Computed values

[PBEsol] (101) surface of α-cristobalite SiO₂ with 4.9 Q³ silanols/nm², band of the symmetric N-C stretch of CH3 bonded to N (one mode per cell) at the reacting site after the step O-H* + SiMe2(NMe2)2 → O-SiMe2(NMe2)* + HNMe2, 1.6 nm² cell (remark: such values missed their lab check in r2SCAN+rVV10; the product may have lower forms): harmonic vibrational wavenumber ν̃ = 936 1/cm